| formula | space group | functional | result |
|---|---|---|---|
| CrFe3Co8 | Cm | MACE-MPA-0 (machine-learned potential) | shear modulus (Hill average) 66.27 GPa; Young's modulus (Hill average) 174.8 GPa; highest zone-centre vibration of the computed cell 232.9 cm⁻¹; Poisson's ratio (Hill average) 0.319; longitudinal speed of sound in a polycrystal 5.393 km/s; transverse speed of sound in a polycrystal 2.779 km/s |
| Co2Pt4Ni3 | C2/m | MACE-MPA-0 (machine-learned potential) | shear modulus (Hill average) 76.33 GPa; Young's modulus (Hill average) 205.2 GPa; Poisson's ratio (Hill average) 0.344; longitudinal speed of sound in a polycrystal 4.658 km/s; transverse speed of sound in a polycrystal 2.270 km/s; elastic Debye temperature 319.8 K |
| ordered Ba0.5Sr0.5In2P2 | P2/m | PBEsol | shear modulus (Hill average) 34.00 GPa; Young's modulus (Hill average) 84.47 GPa; highest zone-centre vibration of the computed cell 305.4 cm⁻¹; energy of mixing from SrIn2P2 and BaIn2P2 in the R-3m structure 3.298 meV/atom; Poisson's ratio (Hill average) 0.242; longitudinal speed of sound in a polycrystal 4.447 km/s |
| Cs2AgCl7 | I4/mmm | PET-OMat-S (machine-learned potential) | shear modulus (Hill average) 4.23 GPa; Young's modulus (Hill average) 11.19 GPa; Poisson's ratio (Hill average) 0.323 |
| YNiAlGa | Cmc2_1 | MACE-MPA-0 (machine-learned potential) | shear modulus (Hill average) 47.19 GPa; Young's modulus (Hill average) 118.5 GPa; energy of mixing from YNiGa2 and YNiAl2 in the Cmcm structure 4.727 meV/atom; Poisson's ratio (Hill average) 0.255; longitudinal speed of sound in a polycrystal 4.987 km/s; transverse speed of sound in a polycrystal 2.859 km/s |
| ordered Sr1.5Ca0.5AuP | Cm | r²SCAN | shear modulus (Hill average) 16.56 GPa; Young's modulus (Hill average) 42.76 GPa; energy of mixing from Sr2AuP and Ca2AuP in the R3m structure 6.307 meV/atom; Poisson's ratio (Hill average) 0.291; longitudinal speed of sound in a polycrystal 3.304 km/s; transverse speed of sound in a polycrystal 1.793 km/s |
| ordered Ba0.75Ca0.25O | Pm-3m | HSE06 | shear modulus (Hill average) 42.57 GPa; Young's modulus (Hill average) 108.7 GPa; Poisson's ratio (Hill average) 0.277; longitudinal speed of sound in a polycrystal 5.028 km/s; transverse speed of sound in a polycrystal 2.793 km/s; elastic Debye temperature 343.3 K |
| LaYbS3 | Cmcm | SOGGA | shear modulus (Hill average) 39.13 GPa; Young's modulus (Hill average) 101.5 GPa; Poisson's ratio (Hill average) 0.297; longitudinal speed of sound in a polycrystal 4.754 km/s; transverse speed of sound in a polycrystal 2.554 km/s; elastic Debye temperature 300.3 K |
| Cs2Ga2AsPO | Cm | PBEsol | shear modulus (Hill average) 21.36 GPa; Young's modulus (Hill average) 52.38 GPa; highest zone-centre vibration of the computed cell 618.5 cm⁻¹; energy of mixing from Cs2Ga2As2O and Cs2Ga2P2O in the C2/m structure 3.235 meV/atom; Poisson's ratio (Hill average) 0.226; longitudinal speed of sound in a polycrystal 3.482 km/s |
| YPdBi2 | P4/nmm | PET-OMAD-S (machine-learned potential) | shear modulus (Hill average) 27.68 GPa; Young's modulus (Hill average) 73.35 GPa; elastic constant C11 107.5 GPa; elastic constant C12 55.35 GPa; elastic constant C13 50.83 GPa; elastic constant C33 100.5 GPa |
| Ti4CuGaN2 | P-6m2 | PET-OMat-S (machine-learned potential) | shear modulus (Hill average) 81.75 GPa; Young's modulus (Hill average) 206.8 GPa; elastic constant C11 270.1 GPa; elastic constant C12 82.48 GPa; elastic constant C13 91.73 GPa; elastic constant C33 247.0 GPa |
| TaAt4 | C2/m | PET-MAD-S 1.6+D3(BJ) (machine-learned potential) | shear modulus (Hill average) 6.35 GPa; Young's modulus (Hill average) 16.35 GPa; Poisson's ratio (Hill average) 0.288 |